DFT results

formula, system, theory, remark, result
gaseous Te(SiH3)2, name: bis(silyl)tellurium, ωB97X-D3(BJ), -, zero-point energy 1.389 eV
gaseous InMe2(StBu)⁺, "doublet, cation of: (tert-butanethiolato)dimethylindium", ωB97X-D3(BJ), -, zero-point energy 5.328 eV
gaseous Hf(NMe2)3⁺, "singlet, cation of: tris(dimethylamido)hafnium", ωB97X-D3(BJ), -, zero-point energy 6.748 eV
gaseous hmds, name: bis(trimethylsilyl)aminyl radical, ωB97X-D3(BJ), -, zero-point energy 6.192 eV
gaseous Zr(NEtMe)4⁻, "doublet, anion of: tetrakis(ethylmethylamido)zirconium (TEMAZ)", ωB97X-D3(BJ), more diffuse functions might bind the anion more; the ion is at best metastable, zero-point energy 11.864 eV
gaseous BF2(OH)⁺, "doublet, cation of: difluoro(hydroxy)borane", ωB97X-D3(BJ), -, zero-point energy 0.584 eV; lowest harmonic wavenumber 232 cm-1; highest harmonic wavenumber 3482 cm-1
gaseous SF4Br⁺, "singlet, in loosely held pieces, cation of: bromotetrafluorosulfur", ωB97X-D3(BJ), -, zero-point energy 0.337 eV; lowest harmonic wavenumber 29 cm-1; highest harmonic wavenumber 993 cm-1
gaseous RuO2Br2⁻, "doublet, anion of: dibromodioxoruthenium", ωB97X-D3(BJ), -, zero-point energy 0.186 eV; lowest harmonic wavenumber 25 cm-1; highest harmonic wavenumber 988 cm-1